Mo (space group Im-3m), cleavage through a sheet of interstitial He in the (100) plane, 2.52 He per nm² or 1 per 4 primitive cells of the plane, neutral cell, cut between atomic planes 1.58 Å apart
functional: r²SCAN+rVV10 on r²SCAN geometries
remark: not checked against measurements; r2SCAN probably overstates the clean faces' magnetism
change in the rigid work of separation per He atom (from the pure crystal's): -4.67 eV
peak traction (in rigid separation, estimated at r2SCAN's peak opening): 33.2 GPa
relative change in the peak traction (from the pure crystal's, estimated at r2SCAN's peak opening): -25.6 %